Computed values

At the DFT (r2SCAN) level, Sr5CdO6 [C2/m] shows an electron band mass of 0.38 m0. According to DFT (r2SCAN), PbGe3O8 [R-3] has an electron band mass of 0.16 m0. According to DFT-LDA, NaAuH2 [R-3m] (remark: doubtful: it relaxed to a cell whose proportions differ from the given one's by over 8%) has an electron band mass of 0.16 m0. According to DFT (r2SCAN), PbZn3Te4 [R3m] has an electron band mass of 0.50 m0.